| compound | space group | case | method | shear modulus (Hill average) [GPa] | Young's modulus (Hill average) [GPa] | Poisson's ratio (Hill average) | longitudinal speed of sound in a polycrystal [km/s] | transverse speed of sound in a polycrystal [km/s] | elastic Debye temperature [K] |
|---|---|---|---|---|---|---|---|---|---|
| YIrIn | C2/m | lattice parameters set to YCoIn values | PET-OMat-S (machine-learned potential) | 43.96 | 118.2 | 0.345 | 4.216 | 2.051 | 248.8 |